{"formula": "diffusion of manganese in bulk copper", "xc": "rev-vdW-DF2", "remark": "the same calculation in r2SCAN missed its lab check", "Q = E_f + Em (E_f = 0 if no defect must form) [eV]": 1.80}